Calculated properties

- hydroxylated monoclinic HfO2(001), with 7.6 bridging OH per nm², then modified (OH replaced by Br: 0.9 per nm²), recoil ejection of Br from the surface, kick along the outward normal to the Br atom, which has 1 Br-Hf bond to the surface and is outermost, 1.06 nm² cell at 0 K: r²SCAN molecular dynamics (remark: not checked against measurements; it probably comes clear as an ion, and the cost of making it neutral is counted; from the kinematics of one elastic head-on hit from behind, so not a sputtering threshold) He ion energy at which the maximum energy transfer equals the threshold recoil energy 31.3 eV, Ne ion energy at which the maximum energy transfer equals the threshold recoil energy 8.82 eV, Ar ion energy at which the maximum energy transfer equals the threshold recoil energy 6.39 eV, Kr ion energy at which the maximum energy transfer equals the threshold recoil energy 5.68 eV, Xe ion energy at which the maximum energy transfer equals the threshold recoil energy 6.04 eV, electron beam energy at the knock-on threshold 176 keV
- initially bare Mo(110), then modified (added F: 7.2 per nm²), recoil ejection of F from the surface, kick along the outward normal to the F atom, which has 3 F-Mo bonds to the surface and is outermost, 0.84 nm² cell at 0 K: r²SCAN molecular dynamics (remark: this method missed its lab check on differences between elements' cohesive energies; the fragment may still share charge with the slab where its flight was stopped; may be off, as the trajectory didn't conserve energy well; from the kinematics of one elastic head-on hit from behind, so not a sputtering threshold) He ion energy at which the maximum energy transfer equals the threshold recoil energy 9.69 eV, Ne ion energy at which the maximum energy transfer equals the threshold recoil energy 5.58 eV, Ar ion energy at which the maximum energy transfer equals the threshold recoil energy 6.38 eV, Kr ion energy at which the maximum energy transfer equals the threshold recoil energy 9.25 eV, Xe ion energy at which the maximum energy transfer equals the threshold recoil energy 12.6 eV, electron beam energy at the knock-on threshold 46.2 keV
- O/Al(111) at a coverage of 3.6 atoms/nm², recoil ejection of O from the surface, outermost O atom with 3 O-Al bonds to the surface, recoil along the outward surface normal, 0.83 nm² cell, 0 K: r²SCAN molecular dynamics (remark: this method missed its lab check on differences between elements' cohesive energies; from the kinematics of one elastic head-on hit from behind, so not a sputtering threshold) He ion energy at which the maximum energy transfer equals the threshold recoil energy 14.1 eV, Ne ion energy at which the maximum energy transfer equals the threshold recoil energy 9.18 eV, Ar ion energy at which the maximum energy transfer equals the threshold recoil energy 11.1 eV, Kr ion energy at which the maximum energy transfer equals the threshold recoil energy 16.8 eV, Xe ion energy at which the maximum energy transfer equals the threshold recoil energy 23.4 eV, electron beam energy at the knock-on threshold 62.2 keV
- initially bare diamond(100), with symmetric dimers (2×1), then modified (added F: 4.0 per nm²), recoil ejection of F from the surface, 1.01 nm² slab at 0 K, outermost F launched along the outward normal, 1 bond to substrate C: r²SCAN molecular dynamics (remark: this method missed its lab check on differences between elements' cohesive energies; from the kinematics of one elastic head-on hit from behind, so not a sputtering threshold) He ion energy at which the maximum energy transfer equals the threshold recoil energy 9.69 eV, Ne ion energy at which the maximum energy transfer equals the threshold recoil energy 5.58 eV, Ar ion energy at which the maximum energy transfer equals the threshold recoil energy 6.38 eV, Kr ion energy at which the maximum energy transfer equals the threshold recoil energy 9.25 eV, Xe ion energy at which the maximum energy transfer equals the threshold recoil energy 12.6 eV, electron beam energy at the knock-on threshold 46.2 keV
- Cl/Cu(111) at a coverage of 9.1 atoms/nm², recoil ejection of Cu from the surface, surface-normal outward recoil, Cu with 9 Cu-Cu / 3 Cu-Cl bonds to the surface, 1.60 Å below the topmost atom, lateral cell 0.66 nm², 0 K: r²SCAN molecular dynamics (remark: this method missed its lab check on differences between elements' cohesive energies; it probably has to squeeze past another atom; from the kinematics of one elastic head-on hit from behind, so not a sputtering threshold) He ion energy at which the maximum energy transfer equals the threshold recoil energy 31.8 eV, Ne ion energy at which the maximum energy transfer equals the threshold recoil energy 9.70 eV, Ar ion energy at which the maximum energy transfer equals the threshold recoil energy 7.49 eV, Kr ion energy at which the maximum energy transfer equals the threshold recoil energy 7.24 eV, Xe ion energy at which the maximum energy transfer equals the threshold recoil energy 8.08 eV, electron beam energy at the knock-on threshold 176 keV
- AlN(101̄0) fully terminated with OH on the top Al atoms and H on the top N atoms, one per atom, recoil ejection of N from the surface, momentum imparted along the outward normal to N lying 3.08 Å below the uppermost atom and held to the surface by 4 N-Al bonds, 0.93 nm² surface cell at 0 K: r²SCAN molecular dynamics (remark: not checked against measurements; it probably has to squeeze past another atom; from the kinematics of one elastic head-on hit from behind, so not a sputtering threshold) He ion energy at which the maximum energy transfer equals the threshold recoil energy 27.3 eV, Ne ion energy at which the maximum energy transfer equals the threshold recoil energy 19.5 eV, Ar ion energy at which the maximum energy transfer equals the threshold recoil energy 24.5 eV, Kr ion energy at which the maximum energy transfer equals the threshold recoil energy 38.4 eV, Xe ion energy at which the maximum energy transfer equals the threshold recoil energy 54.1 eV, electron beam energy at the knock-on threshold 109 keV
- amorphous SiO₂ bearing OH, in a rearranged configuration, recoil ejection of Si from the surface, kick along the outward normal to the Si atom and not to its ligands, which has 4 Si-O bonds to the surface or its ligands and lies 2.57 Å below the highest atom, 1.45 nm² cell at 0 K: r²SCAN molecular dynamics (remark: not checked against measurements; it passes close to another atom; a learned potential made the glass; from the kinematics of one elastic head-on hit from behind, so not a sputtering threshold) He ion energy at which the maximum energy transfer equals the threshold recoil energy 67.0 eV, Ne ion energy at which the maximum energy transfer equals the threshold recoil energy 30.1 eV, Ar ion energy at which the maximum energy transfer equals the threshold recoil energy 30.2 eV, Kr ion energy at which the maximum energy transfer equals the threshold recoil energy 38.9 eV, Xe ion energy at which the maximum energy transfer equals the threshold recoil energy 50.4 eV, electron beam energy at the knock-on threshold 291 keV